DFT results

r2SCAN+rVV10 gives polar orthorhombic (Pca21) HfO2 with Y on 6.25% of the cation sites and Ta on 6.25% of the cation sites ((001) film at +2% biaxial strain, one quasi-random Hf28Y2Ta2O64 cell, single domain, axis 1 the long one and 3 along the polarization as counted from fluorite) (remark: not checked against measurements) a C11 of 250 GPa, a C22 of 376 GPa, a C33 of 360 GPa, a C23 of 109 GPa, a C13 of 67 GPa and a C12 of 75 GPa.
detailed balance with unit sticking on RPBE//rev-vdW-DF2 gives CH2CNH adsorbed on Si-terminated IrSi(011) (axes b < a < c) (remark: the same calculation in rev-vdW-DF2 missed its lab check on binding energies) a log10 of the rate constant for desorption in s⁻¹ at 200 °C of 2.4, a log10 of the rate constant for desorption in s⁻¹ at 300 °C of 5.3 and a log10 of the rate constant for desorption in s⁻¹ at 400 °C of 7.2.
DD-r2SCAN predicts that interstitial C in α-quartz SiO2 (P3221) (net spin 0 μB at charge 0 and 1 μB at charge -1) has a ΔQ (0/-1) of 6.08 amu^½ Å and a peak atomic displacement for the 0/-1 charge-state pair of 0.65 angstrom.
HSE06 predicts that polar orthorhombic HfO2 (No. 29) with Sr on 6.25% of cation sites, filling adjacent cation planes perpendicular to the b axis one after another, and compensating vacancies on 3.12% of O sites (Hf30Sr2O62 supercell, cell shape and volume relaxed to zero stress) (remark: not checked against measurements) has a mean electronic dielectric constant of 4.31.
r²SCAN gives Zr_i migration in diamond-cubic germanium (Fd-3m) (path: the lowest for long-range travel, charge +2) a barrier height for migration of 1.56 eV.
RPBE on rescaled rev-vdW-DF2 geometries predicts that Ta_Cu in CuAl2(001) (θ phase, Al-terminated, site depth 1.0 Å) (remark: the same calculation in rev-vdW-DF2 missed its lab check on pure metals) has a reaction energy ΔE for host + Ta(s) → Ta-substituted host + Cu(s) of 1.12 eV.
PBEsol (partly with r2SCAN force constants) + T-matrix and Boltzmann transport predicts that N on O's site in β-Ga2O3 (C2/m) (threefold (two tetrahedral Ga neighbors) O site, charge -1, no free-carrier scattering, 1e20 defects/cm³) (remark: the same calculation in r2SCAN missed its lab check on dopants that give free carriers; the defect's scattering is probably a little low) has an avg. phonon-defect relaxation rate 1/τ_def (f = 1.5 THz) of 0.27 ns⁻¹, an avg. phonon-defect relaxation rate 1/τ_def (f = 2 THz) of 1.5 ns⁻¹, an avg. phonon-defect relaxation rate 1/τ_def (f = 3 THz) of 4.6 ns⁻¹, an avg. phonon-defect relaxation rate 1/τ_def (f = 4 THz) of 20 ns⁻¹ and an avg. phonon-defect relaxation rate 1/τ_def (f = 6 THz) of 27 ns⁻¹.
RPBE//rev-vdW-DF2 predicts that IrH(PF3)3 adsorbed on Ir(111) precovered with 5.6 CO per nm² (1.61 nm² cell) (remark: the same calculation in rev-vdW-DF2 missed its lab check on clean surfaces) has an E_f (vs. Ir(s), HF(g), PH3(g), H2(g)) of -3.74 eV and a change in adsorption energy relative to the clean surface (positive = weaker binding) of 1.47 eV.
scalar-relativistic Hartree-Fock predicts that an isolated Ga⁰–Ru⁰ atom pair (lowest-lying state found, measured from the free-atom dissociation limit) (remark: not checked against measurements) has a pair potential V(r) at r = 1.3 Å of 40.95 eV, a pair potential V(r) at r = 1.4 Å of 26.54 eV, a pair potential V(r) at r = 1.5 Å of 17.16 eV, a pair potential V(r) at r = 1.6 Å of 11.09 eV, a pair potential V(r) at r = 1.8 Å of 4.384 eV and a pair potential V(r) at r = 2 Å of 1.590 eV.
harmonic transition-state theory on rev-vdW-DF2 predicts that the reaction Ta((CH3)3CN)(N(CH3)2)3(NH)* → Ta((CH3)3CN)(N(CH3)2)3* + NH* on N-terminated ε-TaN(10-11) (remark: this method missed its lab check on barriers; the saddle has no imaginary mode on a rigid slab; the barrier may be too low, as DFT didn't follow the whole path) has a log10(k_1/s⁻¹), forward step, T = 200 °C of 9.6, a log10(k_1/s⁻¹), forward step, T = 300 °C of 10.0, a log10(k_1/s⁻¹), forward step, T = 400 °C of 10.3 and a log10(k_rev/s⁻¹) at 300 °C, per site at unit coverages of 5.5.
ωB97X-D3(BJ) predicts that gaseous GeFBr2⁻ (singlet, anion of: dibromofluorogermyl radical) has a distance between Ge and F of 1.800 angstrom, a germanium–bromine distance (centre to ligand) of 2.469 angstrom, a Br–Ge–Br angle of 98 deg and a ∠Br–Ge–F of 96 deg.
DD-PBE0 + transition-state theory with r2SCAN prefactors gives H_i in a-In-Ga-Zn-O (In:Ga:Zn = 1:3:2) (168-atom model no. 7) (remark: a learned potential made the glass; the activation energy is too high, to judge by measurements) a base-10 logarithm of the defect diffusivity in cm²/s at 100 °C, Fermi energy at the conduction band edge, with trapping at charge -1 of -24.2, a base-10 logarithm of the defect diffusivity in cm²/s at 200 °C, Fermi energy at the conduction band edge, with trapping at charge -1 of -19.3, a base-10 logarithm of the defect diffusivity in cm²/s at 300 °C, Fermi energy at the conduction band edge, with trapping at charge -1 of -16.1 and a base-10 logarithm of the defect diffusivity in cm²/s at 400 °C, Fermi energy at the conduction band edge, with trapping at charge -1 of -13.9.
r²SCAN predicts that the P21/c monoclinic phase of ZrO2 with Sr dopants on 3.12% of cation sites and Ta co-dopants on 6.25% (0 GPa, Zr29Ta2SrO64 quasirandom supercell, single configuration) (remark: not checked against measurements) has a shortest axis of the pseudocubic unit cell of 5.157 angstrom, a median of the three pseudocubic lattice parameters of 5.233 angstrom and a longest pseudocubic lattice constant of 5.329 angstrom.
harmonic transition-state theory on optB88-vdW//rev-vdW-DF2 gives the rearrangement of Ti(NH)F3* into Ti(HF)NF2* on the N/Ti termination of TiN(100) (remark: the same calculation in rev-vdW-DF2 missed its lab check on barriers; a bond is so stretched that an adsorbate may be little more than its pieces) a log10 of the reverse rate coefficient in s⁻¹ at 300 °C of 11.8.
optB88-vdW//rev-vdW-DF2 gives the reaction Rh(acac)* + H* → Rh* + Hacac* on Rh(211) (Hacac: acetylacetone (enol), acac: acetylacetonate) (remark: this method puts whole depositions too far uphill) a reaction energy E_rxn, non-interacting separate adsorbates of 0.28 eV.
HSE06 on r2SCAN geometries predicts that a Ga atom (bonded to 5 O at 1.88 to 2.05 Å) in a-InGaZnO (In:Ga:Zn = 1:3:6) (defect-free quenched configuration #2) (remark: such values missed their lab check; a learned potential made the glass) has a ⁷¹Ga NMR quadrupolar coupling parameter C_Q of 18.0 MHz.
CCSD(T)//ωB97X-D3(BJ) predicts that the gas-phase DEA reaction InClI + e⁻ → InI⁻ + Cl (remark: not checked against measurements) has a thermodynamic energy threshold E_thr at 0 K of 1.27 eV.
r2SCAN+rVV10 on rescaled rev-vdW-DF2 geometries gives outward diffusion of S at the Ni/Si-terminated NiSi(111) surface (axes b < a < c, 1.3 S atoms/nm², from its most stable site up to 2.15 Å deep to that on the surface) (remark: not checked against measurements; a whole plane shifted sideways, so it may depend on the slab's size; metastable, as a structure with a displaced host atom lies over 1 eV lower; the saddle leads to a state with a displaced host atom) an effective barrier for the overall process, ZPE not included of 0.00 eV.
r2SCAN on PBEsol geometries gives antisite disorder in Ru2Al3 (I4/mmm) (long-range order parameter 0.90, where 1 is ordered and 0 random) (remark: run without spin, though such a defect may be magnetic) a DOS at E_F of 0.35 states/(eV atom) and an energy per atom relative to the perfect crystal of 0.090 eV/atom.
r2SCAN+rVV10 gives a freestanding HfO2 membrane with (100) faces and 6 cation layers, derived from the monoclinic P21/c polymorph (surface cell: 1 × 2, adsorbates: none) (remark: not checked against measurements) a layer-averaged bond length for cation layer 1 (layer 1 outermost, both faces averaged) of 2.074 angstrom, a layer-averaged bond length for cation layer 2 (layer 1 outermost, both faces averaged) of 2.121 angstrom and a layer-averaged bond length for cation layer 3 (layer 1 outermost, both faces averaged) of 2.126 angstrom.
ωB97M-V//ωB97X-D3(BJ) predicts that the gas-phase reaction SiCl(CH3)3 + Si(NH2)(OSiH3)3 → Si(CH3)3(NHSi(OSiH3)3) + HCl (second reactant: a molecular model of an amino group on oxide; surface modeled: silicon oxynitride) has an Eckart tunnelling correction κ for the highest-energy TS at 100 °C of 1, an Eckart tunnelling correction κ for the highest-energy TS at 200 °C of 1, an Eckart tunnelling correction κ for the highest-energy TS at 300 °C of 1 and an Eckart tunnelling correction κ for the highest-energy TS at 400 °C of 1.
PBEsol on HSE06 geometries gives a C–H defect pair (C_Si–H_i) in diamond cubic silicon (Fd-3m) (charge 0, spin 1/2, about C3v symmetry, nucleus: Si with 4 Si at 2.35 to 2.36 Å, 5.68 Å from the atom with the most spin, mean of 3 alike) (remark: the isotropic part lacks core polarization) an isotropic ²⁹Si hyperfine parameter A_iso of -25.3 MHz and an axial spin-dipolar term b of the ²⁹Si A-tensor (A∥ = a_iso + 2b) of -2.16 MHz.
ωB97X-D3(BJ) predicts that the pre-reaction complex of the gas-phase protolysis WCl6 + N2H4 → W(NH2NH)Cl5 + HCl (S = 0) has a tungsten–chlorine distance for the bond that the reaction cleaves of 2.41 angstrom, a Mayer bond order of the reaction's scissile W–Cl bond of 0.94, a hydrogen–nitrogen distance for the bond that the reaction cleaves of 1.02 angstrom, a Mayer bond order of the reaction's scissile H–N bond of 0.93, a W–N separation for the bond created by the reaction of 2.31 angstrom and a Mayer bond order (MBO) of the W–N bond created during the reaction of 0.61.
r²SCAN predicts that an O atom (bonded to 1 Ga and 1 Zn; to 1 In, 1 Ga and 1 Zn without the defect; 1.47 Å from the defect) at interstitial H (charge -1; as a hydroxyl; nearest metals Ga at 2.2 Å, In at 2.6 Å, In at 2.6 Å, Zn at 2.9 Å and In at 3.4 Å) in InGaZnO4 quenched into the amorphous state at 270 K ps⁻¹ (remark: such values missed their lab check; a learned potential made the glass; it may ionize in a larger cell; metals trap two of the electrons, and in HSE06 such forms are almost never as stable as charge +1) has a nuclear quadrupole coupling constant C_Q of ¹⁷O of 4.02 MHz and an EFG asymmetry parameter η of 0.66.